First-principles data

Ga2NP (R3m, #160), -2% axial strain in the [1-100] direction | WC | DOS within ~0.2 eV of EF: 0.074 states/eV per atom
Ta2Sn (I4/mmm, #139) | r2SCAN+SOC | DOS within ~0.2 eV of EF: 0.390 states/eV per atom | average Fermi velocity: 5.101 10⁵ m/s